With DFT (PBE), we obtain for KVF3 in P-1 a highest magnetic moment on any atom of 2.05 Bohr magnetons, a magnetization of 0.00 T and an energy of the lowest non-ferromagnetic order relative to the ferromagnetic state of -199 meV per magnetic atom.